Calculated properties

HSE06 gives Al on Mo's site beside a vacancy of S in free-standing monolayer 2H-MoS2 (remark: not checked against measurements) a complex binding energy for neutral pair from neutral constituents (> 0 is attractive) of 1.45 eV.